With HSE06 on r²SCAN geometries, we obtain for a Ga atom (bonded to 5 O; 3.81 Å from the defect) at interstitial H (charge -1; as H on metal; nearest metals In at 1.7 Å, Zn at 2.7 Å, Zn at 2.9 Å, Ga at 3.3 Å and Ga at 3.8 Å) in a-InGaZnO (In:Ga:Zn = 2:3:1) (remark: such values missed their lab check; a learned potential made the glass; usually not the lowest form at this charge; includes a lasting rearrangement of the glass) a C_Q(⁷¹Ga) of 7.3 MHz. Calculations on an O atom (in C9H17N2O3Ti; bonded to 2 O) of the adsorbed product of the step O-Ti(C5H5)(NMe2)2* + O3 → O-Ti(NMe2)2(C5H5O3)* (earlier: TiCp(NMe2)3 binds at O-H and loses NMe2 as HNMe2) on OH-terminated α-cristobalite SiO2(101) bearing 4.9 single Si–OH groups per square nanometer (coverage 0.61 per nm²) with HSE06 ΔSCF on r²SCAN+rVV10 geometries (remark: its lab check passed, but had no case like this; the product may have lower forms; less sure, as electrons probably drifted into a level that the hole pulls down) yield a BE(O 1s) relative to E_vac of the surface prior to adsorption (single-line experimental calibration) of 540.58 eV and a XPS chemical shift of O 1s from the substrate component of 2.63 eV. Calculations on monoclinic (P21/c) Hf0.5Zr0.5O2 with Sc on 9.38% of the cation sites and V on 9.38% of the cation sites (stress-free, one quasi-random Hf13Zr13Sc3V3O64 cell) with HSE06 hybrid DFT yield a mean static relative permittivity at constant strain of 21.3, a smallest principal component of the clamped static dielectric tensor of 16.1, an intermediate principal clamped static permittivity ε^S of 22.1 and a largest principal static relative permittivity ε^S of 25.8. With r2SCAN meta-GGA, we obtain for an O atom (bonded to 1 Ga and 3 Zn; 3.01 Å from the defect) at an O vacancy (charge +2; the missing O was bonded to 1 Ga and 3 Zn; nearest metals Zn at 2.2 Å, Zn at 2.3 Å, Zn at 2.3 Å, Ga at 2.7 Å and Zn at 3.2 Å) in a-InGaZnO (In:Ga:Zn = 1:1:2) (remark: not checked against measurements; a learned potential made the glass; without the cell's charged background, about 0.2 eV higher per unit of positive charge; with the core hole its sign may differ) an initial-state ΔBE(O 1s) vs. the O mean in the defect-free film of 0.93 eV and a ΔEB(O 1s, initial state) with respect to the same site in the defect-free cell of 0.38 eV. With RPBE//rev-vdW-DF2, we obtain for the dissociation of adsorbed HCOOH into HCOO* and H* on Ru(0001) bearing 1.3 hexafluoroacetylacetonate per nm² (1.59 nm² cell, hfac: hexafluoroacetylacetonate) an activation energy of the reverse reaction from the separately adsorbed products of 1.21 eV. With LAK on r²SCAN geometries, we obtain for an O atom (bonded to 1 In, 1 Ga and 1 Zn; 3.54 Å from the defect) at interstitial H (charge +1; as a hydroxyl; nearest metals In at 2.5 Å, In at 2.5 Å, In at 2.7 Å, Zn at 3.0 Å and In at 3.3 Å) in a-InGaZnO (In:Ga:Zn = 2:1:2) (remark: such values missed their lab check; a learned potential made the glass) a ¹⁷O quadrupole coupling C_Q (eQV_zz/h) of 4.02 MHz. Calculations on Si-site Re (Re_Si) in 4H-SiC (4H polytype, charge -1, on the Si site with 4 C at 1.89 to 1.90 Å, atom: Si with 4 C at 1.83 to 1.89 Å, 3.1 Å from the defect) with r²SCAN ΔSCF (remark: such values missed their lab check; the frozen core may make Si's shifts 10 to 20% too large) yield a Si 2p BE shift referenced to the same crystallographic site in the pristine host of -0.62 eV, a ΔEB(Si 2p) relative to the perfect-crystal Si site average of -0.64 eV, a Si 2p initial-state CLS vs. the equivalent site in defect-free bulk of -0.51 eV and a final-state relaxation contribution to the Si 2p BE shift from the perfect-lattice value at the same site of -0.11 eV. With rev-vdW-DF2, we obtain for the reaction AlCl2I* → AlClI* + Cl* on Al/Cu-terminated η2-CuAl(001) (axes b < c < a) (remark: this method puts whole depositions too far uphill) a ΔEr (each adsorbed species calculated separately) of 0.07 eV. With r2SCAN meta-GGA, we obtain for a defect pair of a H interstitial defect and Ga-site Cd (H_i–Cd_Ga) in zincblende GaP [F-43m, No. 216] (in its lowest form at each charge) (remark: the pair may not be bound; not checked against measurements) a relaxation volume (charge state -2, electron reservoir at the VBM) of 12.3 Å^3, a charge-state -2 relaxation volume, Fermi level pinned to the conduction band edge of 18.4 Å^3, a lowest (most negative or least positive) strain derivative of the formation energy among defect orientations, (001) biaxial tension, charge state -2, Fermi level at the valence band maximum of -79 meV/%, a largest (most positive) strain derivative of the formation energy among defect orientations, (001) biaxial tension, charge state -2, Fermi level at the valence band maximum of -77 meV/%, a strain derivative of the defect formation energy for uniaxial stress along [110] (tensile strain positive), charge state -2, EF at the VBM, minimum over defect orientations of -47 meV/% and a max. dE_f/dε over orientations (uniaxial stress ∥ [110], tensile ε > 0, q = -2, EF = E_VBM) of -30 meV/%. With optB88-vdW//rev-vdW-DF2, we obtain for AlH3(N(CH3)3) adsorbed on Al-terminated RuAl(100) precovered with 1.9 chd per nm² (1.61 nm² cell, chd: 1,3-cyclohexadiene) (remark: the same calculation in rev-vdW-DF2 missed its lab check on clean surfaces; the clean surface's cell may differ in width) an E_ads − E_ads(clean surface), positive if weaker of -0.25 eV. With harmonic transition-state theory on optB88-vdW//rev-vdW-DF2, we obtain for the reaction CHOH* → CH* + OH* on Ir(111) precovered with 5.8 CH3C per nm² (1.03 nm² cell) (remark: the same calculation in rev-vdW-DF2 missed its lab check on clean surfaces' barriers) a log10(kf/s⁻¹) at 200 °C of 6.6, a log10(kf/s⁻¹) at 300 °C of 7.7, a log10(kf/s⁻¹) at 400 °C of 8.5 and a 300 °C reverse rate constant per site at unit coverages, log10(k/s⁻¹) of 5.7. With r²SCAN+rVV10, we obtain for Sb_2 on a bare (110)-oriented rutile TiO2 substrate (lowest heaped or upright form) (remark: depends on the slab's thickness) a min. d(Sb–Sb), intracluster of 2.47 angstrom, a shortest distance to a surface Ti atom of 3.19 angstrom, a total Bader charge of the cluster of 0.11 e, a cluster net spin magnetic moment from Hirshfeld analysis of 0.0 Bohr magnetons and an energy to detach the cluster from the support with its shape held frozen (positive if bound) of 0.49 eV. Calculations on the reaction AsH2C(CH3)3(g) + CH3* → AsHC(CH3)3* + CH4(g) (exchange with a surface group; the molecule's H atom bonds to the surface group's C atom, and the rest of the molecule stays on the surface) at a surface Al atom on otherwise clean AlSb(110) surface (a neighbouring Sb bears H, 1.61 nm² cell) with r²SCAN+rVV10 yield a ZPE(TS) − ZPE(adsorbed state) of -0.07 eV, a difference in zero-point energy between the transition state and the separated reactants of -0.05 eV, a ΔZPE_ads before reaction of 0.02 eV and a ZPE(separated products) − ZPE(separated reactants) of 0.04 eV. Calculations on a defect pair of Hf-site La and Hf-site Al (La_Hf–Al_Hf) in HfZrO4 [Pc, No. 7] (polar orthorhombic phase, Hf and Zr in alternate (001) planes, charge -2) with r2SCAN meta-GGA (remark: such values missed their lab check) yield an O 1s binding energy shift relative to defect-free bulk in the initial-state approximation (single atom 1.2 Å from the defect centre) of -0.61 eV, an O 1s binding energy shift relative to defect-free bulk in the initial-state approximation (single atom 1.8 Å from the defect centre) of -0.16 eV, an O 1s binding energy shift relative to defect-free bulk in the initial-state approximation (single atom 2.3 Å from the defect centre) of -0.40 eV, an O 1s binding energy shift relative to defect-free bulk in the initial-state approximation (single atom 2.7 Å from the defect centre) of -0.40 eV, an O 1s binding energy shift relative to defect-free bulk in the initial-state approximation (single atom 2.8 Å from the defect centre) of -0.43 eV and an oxygen 1s initial-state core-level shift (CLS) in binding energy with respect to the pristine crystal, for the one atom with the lower value among 2 inequivalent types 2.9 Å from the center of the defect of -0.38 eV. With PBEsol ΔSCF on HSE06 geometries, we obtain for an O atom (bonded to 1 Si at 1.63 Å and 1 Hf at 2.07 Å with an angle of 137°; 3.6 Å from the defect's centre; 0.9 Å into the amorphous HfO2 from the interface) at a Si dangling bond (backed by three Si) with added Cl (charge 0; at the interface) in a stack of HfO2 on (001) silicon (remark: atoms' shifts narrowly missed their lab check; one small model of the interface) a change in the same atom's O 1s binding energy on introducing the defect of -0.37 eV, an initial-state O 1s binding energy shift relative to the same atom in the defect-free structure of -0.40 eV and a final-state contribution to the O 1s core-level shift relative to the same atom without the defect of 0.03 eV. Calculations on a tin adatom on rhodium (111) with DFT (PBEsol) yield a nearest Rh neighbor distance at the minimum-energy binding site of 2.62 angstrom, a height above the topmost atom of the clean surface at the most stable adsorption site of 2.12 angstrom, a net Bader charge at the lowest-energy adsorption site of 0.56 e, an absolute Hirshfeld spin moment of the adatom at its most stable site of 0.00 Bohr magnetons and an E_hcp − E_fcc of -0.012 eV. Calculations on an M-phase (P21/c) ZrO2 (001) film with 6 layers of metal ions and vacuum on both sides (2×1 cell, bare, doped with 1 Mg for Zr and 1 O vacancy per 54 Å² cell, dopants in the second cation layer) with r²SCAN on r²SCAN+rVV10 geometries (remark: not checked against measurements) yield an E_sol, Mg from rock-salt MgO, monoclinic ZrO2 given off of 0.921 eV per Mg and a doping-induced change in the vacuum level difference (dopant-side surface minus opposite surface) of -0.12 eV. With HSE06 hybrid DFT, we obtain for Ir on In's site in ZnInGaO4 [R3m] (remark: a charge may not be stable; the carriers may be the host's own) a most positive stable charge state of 3 e. With RPBE on rescaled r²SCAN geometries, we obtain for He trapped at a vacancy of Ti in TiSi2 [Cmcm] (remark: not checked against measurements) a common logarithm of the vacancy content per matrix atom that puts half of the He in He–vacancy complexes at 100 °C of -37.8, a common logarithm of the vacancy content per matrix atom that puts half of the He in He–vacancy complexes at 400 °C of -21.3 and a common logarithm of the vacancy content per matrix atom that puts half of the He in He–vacancy complexes at 800 °C of -13.7. Calculations on an ordered monolayer of the sulfonic acid C10H5F17O3S (R-SO3H → RSO3* + ½ H2, R = 1H,1H,2H,2H-perfluorodecyl) on bare Au(111) surface (2.75 molecules per nm², 1 per cell) with r²SCAN+rVV10 on rev-vdW-DF2 geometries (remark: not checked against measurements; without the herringbone reconstruction) yield a monolayer formation energy per molecule from the uncoated substrate and the vapor (negative values favorable) of -1.12 eV and a work function of the unfunctionalized surface of 5.28 eV. Calculations on B on Mg's site next to Sc on Mg's site in MgO [Fm-3m] (charge +1, Cs symmetry, local vibrational mode: the 3rd highest of 3) with r2SCAN meta-GGA yield an angular deviation from ⟨100⟩ of the motion of the boron atom in the defect of 12 deg. With DFT (PBEsol), we obtain for NbC [Fm-3m, No. 225] (in tension along [111], other stresses relaxed) (remark: not checked against measurements; in r2SCAN an instability sets in before the peak) an engineering strain corresponding to the ideal tensile strength of 35 %. Calculations on an isolated 3.15 nm thick (100) slab of PtAl2 [Fm-3m, No. 225] (21 atomic layers, both faces Al-terminated) with r2SCAN meta-GGA (remark: not checked against measurements) yield an energy ΔE above the bulk crystal at T = 0 K with Al metal as the reservoir for atoms in excess of stoichiometry of 0.095 eV/atom and a surface energy per nominal area at 0 K (excess atoms referenced to Al metal) of 1.40 J m-2. With r²SCAN-D4//ωB97X-D3(BJ), we obtain for an intermediate of the gas-phase ligand exchange Ti(CH3)2Br2 + Al(CH3)3 → Ti(CH3)3Br + Al(CH3)2Br (singlet, with both the old and the new bonds) (remark: not checked against measurements) an enthalpy relative to the separated reactants at 298 K of -23.9 kJ mol⁻¹. Calculations on Ti on Zr's site in amorphous Cu50Zr50 (mean over sites) with r2SCAN meta-GGA (remark: not checked against measurements; a learned potential made the glass; the electronic state varies in some hops; only 1 site gave a value; sites were chosen for an easy hop of the host's atom) yield a barrier to jump into a neighbouring Zr vacancy of 0.55 eV. Calculations on the oxidation by aqueous H2O2 of the Si–Si bond in silicon modeled as a SiH(SiH3)2–SiH3 cluster (6 further explicit waters, etchant at 1 mol/L, multistep oxidation) with PBE0-D3(BJ)/SMD//B3LYP-D4 (remark: this method missed its lab check) yield a Gibbs free energy barrier at 25 °C (largest rise from the reactants or any preceding minimum) of 107.7 kJ mol⁻¹ and a log10 of the reaction rate per bond in 1/s from the Eyring equation at 25 °C with 1 M etchant of -6.1. With RPBE//r²SCAN+rVV10, we obtain for the reaction H(g) → H(surface) on clean Nb(110) surface after uptake of 13.0 H atoms/nm² (0.92 nm² cell) (remark: r2SCAN+rVV10 missed its lab check) an integral reaction energy at this coverage, averaged from zero coverage of -3.08 eV. Calculations on the aqueous cleavage of the Si-Si bond of Si(SiH3)(OH)2-SiH3 (a cluster model of silicon) by HF2⁻ (6 further explicit waters, etchant at 1 mol/L, associative path) with ωB97M-V/C-PCM//B3LYP-D4 (remark: this method missed its lab check) yield a free energy of the pre-reaction complex with respect to the isolated reactants at 25 °C of 11.2 kJ mol⁻¹, a Gibbs free energy of the first transition state (Si-F bond formation) relative to the separated reactants at 25 °C of 42.5 kJ mol⁻¹, a G_rel of the 1st intermediate (adduct, T = 25 °C, referenced to separated reactants) of 29.3 kJ mol⁻¹, a G_rel of the second TS (Si–Si bond rupture, 25 °C, zero at the isolated reactants) of 55.4 kJ mol⁻¹, a second-intermediate free energy referenced to the free reactants (bond broken, entering group bonded to the centre, 25 °C) of 36.6 kJ mol⁻¹ and a TS3 free energy referenced to the free reactants (H transfer, 25 °C) of 40.5 kJ mol⁻¹. With PBEsol at r²SCAN's lattice, we obtain for a defect pair of O-site N and O-site N (N_O–N_O) in rutile SnO2 (charge -1, Cs but nearly C2h symmetry, local vibrational mode: the 2nd highest of 2, mainly a stretch of Sn-N) (remark: its lab check passed, but had no case like this; may lie within the host's longitudinal optical band) a harmonic wavenumber ν̃ of 782 cm^-1. With HSE06 on r²SCAN geometries, we obtain for an extra Pt atom in amorphous Si2N2O (charge 0, mean over cells' lowest sites) (remark: not checked against measurements; a learned potential made the glass; the guest binds to a flaw of the glass in some cells) a formation energy with μ_Pt set to the energy of an isolated Pt atom of -3.55 eV. Calculations on the wet chemical oxidation of the Si-Ge bond in SiGe (cluster model SiH2(GeH3)-GeH3) by aqueous H2O2 (4 further explicit waters, etchant at 1 mol/L, one-step oxidation) with PBE0-D3(BJ)/SMD//B3LYP-D4 (remark: this method missed its lab check; the change with temperature is unreliable; ωB97M-V's barriers for Ge and SiGe are far above those from measured etch rates) yield a log10 of the reaction rate per bond in 1/s from the Eyring equation at 80 °C with 1 M etchant of -5.3. With HSE06 hybrid DFT, we obtain for a defect pair of N-site S and Ga-site Li (S_N–Li_Ga) in wurtzite GaN [P6_3mc, No. 186] (charge 0, spin 1/2, about Cs symmetry) a net unpaired spin on all gallium atoms combined of -0.01 electrons, a net unpaired spin on all lithium atoms combined of 0.03 electrons, a net unpaired spin on all nitrogen atoms combined of 0.95 electrons and a net unpaired spin on all sulfur atoms combined of 0.03 electrons.